(1 0 0)-oriented AcZnPO surface (P4/nmm, tetragonal), 6.1-Å-thick slab
functional: r²SCAN+D3(BJ)
remark: doubtful: it includes the strain energy of another functional's geometry
E$_{surf}$: 1.19 J m⁻²

YSeO3F (P21/c), (001) surface, 7.0 Å film
functional: PBEsol
E$_{surf}$: 0.49 J m⁻²